When chlorine trapped by the molybdenum vacancy in MoN in Pnma (Cl adjacent to 5 Mo and 6 N, with off-site displacement of host N) is calculated with DFT (r2SCAN), the vibrational energy ħω of Cl in the fixed host (lowest of three modes) is 27 meV, the vibrational energy ħω of Cl in the fixed host (middle of three modes) is 46 meV and the vibrational energy ħω of Cl in the fixed host (highest of three modes) is 51 meV.